| Crystal | System | Functional | ⁶⁹Ga quadrupolar coupling constant C_Q [MHz] | Spin density integrated over the atom's Voronoi cell [electrons] |
|---|---|---|---|---|
| GaN | Rh at an interstitial site (Rhᵢ), charge +1, spin 1, about C3v symmetry, nucleus: Ga with 4 N at 1.84 to 2.13 Å and 1 Rh at 2.30 Å, 2.3 Å from the atom with the most spin, mean of 3 alike | r2SCAN on HSE06 geometries | -60.1 | -0.006 |